First-principles data

crystal	symmetry	functional	magnetic moment [Bohr magnetons per atom]
orthorhombic Cu4Te3	Pmmn, no. 59	r2SCAN	0.00